Calculated properties

| Formula | Symmetry | Method | Enthalpy of formation [eV atom⁻¹] | measured |
|---|---|---|---|---|
| rutile TiO2 | P42/mnm | r2SCAN+rVV10 | -3.4 | formation enthalpy = -219 kcal/mol (rutile, 298 K) |